First-principles data

Calculations on AuN2Se (P-1) with evGW0@r²SCAN yield a theoretical band gap of 2.57 eV.